## C6H14N4O4S2 in #2
evGW0@r2SCAN results
computed band gap: 6.22 eV

## Ga5Al3Sb5As3 in #6
PBEsol+D3 results
remark: doubtful: it includes the strain energy of another functional's geometry
formation energy: -0.07 eV per atom

## La4Zn4SiGe3 in #5
SG4 results
density of states within about 0.4 eV of the Fermi level: 0.551 states/eV per atom

## Co6NiTa2V2 in #156
MACE-MPA-0 (machine-learned potential) results
shear modulus (Hill average): 68.64 GPa
Young's modulus (Hill average): 185.9 GPa
elastic constant C11: 328.7 GPa
elastic constant C12: 179.7 GPa
elastic constant C13: 129.1 GPa
elastic constant C33: 384.7 GPa